First-principles data

PBEsol predicts that Al1 Cu3 (Imm2, No. 44) (with the lattice vectors of Ag3Al) has a calculated Eg of 0.00 eV.